According to DD-RSH-CAM, a neutral O-site vacancy (5-fold site) in murdochite-type Mg$_{6}$MnO$_{8}$ (30-atom cell) has a calculated widest DOS gap near the Fermi level E$_{F}$ of 2.398 eV, a calculated E$_{LUMO}$ − E$_{HOMO}$ of 2.398 eV, a total spin magnetic moment of the cell of 6 μB and a maximum spin magnetic moment on a single atom of 3.482 μB.